formula; space group; functional; B_0 [GPa]
RuY₆Te₂; P6̄2m, no. 189; r2SCAN+rVV10; 64